DFT results

1. BaMn₂Ge₂ [I4/mmm, no. 139]: PBEsol+SOC total magnetic moment per atom 0.8 μB per atom
2. GdCu2Si2 [I4/mmm], (100) surface, 4.0 Å film: PBEsol+SOC total magnetic moment per atom 1.4 μB per atom
3. Mn₂FeAs(110) surface [F-43m, no. 216], 4.0 Å thin film: DFT (r2SCAN) total magnetic moment per atom 2.4 μB per atom
4. LuCrO4 [I41/amd], (110) surface, 7.4 Å film: hybrid DFT (HSE06) total magnetic moment per atom 0.2 μB per atom
5. K2AgNiBr6 [R-3], (10-10) surface, 6.3 Å film: DFT (LDA) total magnetic moment per atom 0.2 μB per atom
6. CoAl₅(10-10) surface [P-3m1, no. 164], 4.9 Å thin film: DFT (PBEsol) (remark: doubtful) total magnetic moment per atom 0.1 μB per atom
7. TiTaFeCo [F-43m], (110) surface, 8.4 Å film: r²SCAN+rVV10 (remark: doubtful) total magnetic moment per atom 0.3 μB per atom
8. MnCo₄Al₅ [P4/mmm, no. 123]: DFT (r2SCAN) (remark: doubtful) total magnetic moment per atom 0.2 μB per atom
9. La2CoCuO6 [R-3]: BEEF-vdW total magnetic moment per atom 0.2 μB per atom
10. Fe4PtPd2Ni3 [P4mm], (110) surface, 7.4 Å film: DFT (PBEsol) total magnetic moment per atom 1.4 μB per atom
11. Ni₂AgIn₂, (11-20) film, approximately 9 Å thick, with Co on the outermost Ag sites: BEEF-vdW total magnetic moment per atom 0.2 μB per atom
12. CrPd₃Cu₃, (0001) film, thickness: approx. 11 Å, indexing: ordered cell: DFT (r2SCAN) (remark: not the ground state) total magnetic moment per atom 0.6 μB per atom
13. AgCrTe₂(11-20) surface [R-3m, no. 166], 3.9 Å thin film: hybrid DFT (HSE06) total magnetic moment per atom 0.8 μB per atom
14. Pt₆Ni₅P [Immm, no. 71]: HSE12s total magnetic moment per atom 0.6 μB per atom
15. BaMo₂F₈(010) surface [Immm, no. 71], 12.5 Å thin film: DFT (r2SCAN) (remark: not the ground state) total magnetic moment per atom 0.5 μB per atom
16. MnCo₄Ge₆ [I-42m, no. 121]: hybrid DFT (HSE06) total magnetic moment per atom 0.5 μB per atom
17. Sr₃HfFe₂O₉ [P-3m1, no. 164]: SCAN+rVV10 total magnetic moment per atom 0.5 μB per atom
18. Co₆Pd(11-20) surface [R-3m, no. 166], 3.8 Å thin film: DFT (PBEsol) total magnetic moment per atom 1.6 μB per atom
19. NiBiO₄ [I4₁md, no. 109]: rMS-RPBEl total magnetic moment per atom 0.2 μB per atom
20. thortveitite-type thulium pyrosilicate: N12-SX (remark: not the ground state) total magnetic moment per atom 0.4 μB per atom
21. LiCrSe2 [P-3m1], (11-20) surface, 10.9 Å film: r²SCAN+rVV10 total magnetic moment per atom 0.8 μB per atom
22. Co₂BiO₆(11-20) surface [P-31m, no. 162], 4.9 Å thin film: DFT (r2SCAN) total magnetic moment per atom 0.3 μB per atom
23. TlFeBr₄(001) surface [Pnna, no. 52], 15.2 Å thin film: hybrid DFT (HSE06) (remark: not the ground state) total magnetic moment per atom 0.8 μB per atom
24. Mg₂CuAs₂O₈ [P-1, no. 2]: HLE16 total magnetic moment per atom 0.1 μB per atom
25. MoRhCo₂ [P3m1, no. 156]: DFT (PBEsol) total magnetic moment per atom 0.6 μB per atom
26. Cu₃NiV₄O₁₄ [P1, no. 1]: DFT (PBEsol) (remark: doubtful: the cell isn't fully relaxed) total magnetic moment per atom 0.1 μB per atom
27. Fe4Pt [I4/m], (110) surface, 4.6 Å film: DFT (PBEsol) total magnetic moment per atom 2.4 μB per atom
28. RbTl₂Tb₃S₆ [C2/m, no. 12]: HISS total magnetic moment per atom 1.5 μB per atom
29. KV₂Br₂Cl₄ [C2, no. 5]: hybrid DFT (HSE06) total magnetic moment per atom 0.6 μB per atom
30. Hf₄ZrCo₅(110) surface [P4/mmm, no. 123], 4.4 Å thin film: DFT (PBEsol) (remark: doubtful) total magnetic moment per atom 0.0 μB per atom
31. MnFe₂PdNi₂ [P4/mmm, no. 123]: DFT (r2SCAN) total magnetic moment per atom 2.0 μB per atom
32. Ir₂NiO₆(001) surface [P4₂/mnm, no. 136], 4.6 Å thin film: hybrid DFT (HSE06) total magnetic moment per atom 0.2 μB per atom